First-principles data

r2SCAN ΔSCF on r2SCAN+rVV10 geometries gives a Hf atom (in C6H17HfN3; bonded to 3 N and C, and to 2 O of the surface) of the adsorbed product of the step O-Hf(NMe2)3* + O → O-Hf(NMe2)2(NMeCH2)* + OH (earlier: Hf(NMe2)4 binds at O-H and loses NMe2 as HNMe2) on hydroxylated m-HfO₂(-111) slab with 2.3 singly coordinated and 2.3 bridge-bonded OH groups per nm² of surface (areal coverage of 0.76 per square nanometer) (remark: its lab check passed, but had no case like this; its calibration, in a metal, may not carry over; the product may have lower forms; less sure for a transition metal in a compound) a Hf 4f7/2 binding energy (referenced to the vacuum level of the adsorbate-free surface, calibrated to one measured line) of 20.59 eV.